Calculations on YPt3 (100) deposited on TiH2 (101) with r2SCAN+rVV10 yield a work of separation W_sep of 3.21 J/m2, a smallest cross-interface atomic separation of 1.78 Å and a contact potential across the interface of 1.21 eV.
Calculations on Si2N2O (110) deposited on body-centered cubic W (100) with r2SCAN+rVV10 (remark: an idealized interface; this method failed its lab check) yield a frozen-ion inverse interfacial capacitance of -1.8 m²/F and a frozen-ion interfacial contribution to the equivalent oxide thickness of -0.6 Å.
With r2SCAN+rVV10, we obtain for TaC (100) deposited on Zr9S2 (001) a work of separation W_sep of 3.57 J/m2, a smallest cross-interface atomic separation of 2.21 Å and a contact potential across the interface of -0.03 eV.
Calculations on Bi_Si at the NiSi(212)/Si(001) interface (1.69 × 10¹⁴ atoms per square centimeter) with HSE06 (remark: a lone dopant may differ; an idealized interface; the same calculation in r2SCAN failed its lab check) yield a ΔΦBn (doped − undoped) of -0.22 eV.
Calculations on nitrogen occupying Ge or Si lattice sites at the interface of Si0.5Ge0.5 on (110)-oriented silicon (1.19 × 10¹⁴ atoms per square centimeter) with HSE06 (remark: another sort of site lies lower; the alloy is an ordered stand-in) yield a total energy with the impurity replacing Si in the interior of Si minus that with it at the main interface site of 0.10 eV, a relative energy when substituting for Si in the first Si atomic layer (main interface site = 0) of 0.00 eV and an energy for Ge-site substitution in the Si0.5Ge0.5 interior with respect to the main interfacial site of -0.01 eV.
With r2SCAN+rVV10, we obtain for PdSb2 (100) deposited on Si (111) a smallest cross-interface atomic separation of 2.49 Å.
With HSE06, we obtain for GaAs (110) deposited on GaP (110) a valence band offset (GaAs relative to GaP) of 0.58 eV.
Calculations on SrF2 (111) deposited on ML InSe with r2SCAN+rVV10 (remark: this method missed its lab check) yield a bulk static εzz of the film material (z along the film normal) of 6.49 and a bulk ε∞,zz of the film material (z along the film normal) of 2.18.
With r2SCAN+rVV10, we obtain for Fm-3m Pd(100) on Cmc21 Bi2SiO5(110) (remark: this method failed a lab check: work of separation) a work of separation W_sep of 1.25 J/m2.
Calculations on SiO2 (100) (P41212) deposited on Al (110) with r2SCAN+rVV10 (remark: this method missed its lab check) yield a normal component of the film's electronic dielectric tensor of 2.27.
With r2SCAN, we obtain for amorphous Mg0.6Ba0.4O1 on Si (remark: a learned potential made the glass; this method failed its lab check) a dielectric film density of 4.211 g cm⁻³ and an ε∞ of the gate dielectric of 3.253.
With r2SCAN+rVV10, we obtain for Ibam Ba2ZnAs2(010) on R-3m AgInO2(01-12) a work of separation W_sep of 1.15 J/m2, a smallest cross-interface atomic separation of 2.68 Å and an interfacial dipole energy of -2.11 eV.